Be<sub>2</sub>PbSiP<sub>4</sub> in I-4, tetragonal
functional: r2SCAN+rVV10
formation energy: -0.24 eV atom⁻¹

Sc<sub>2</sub>AuZn<sub>16</sub> in R3m, rhombohedral, (0001) slab
functional: r²SCAN
specific surface energy: 1.10 J m⁻²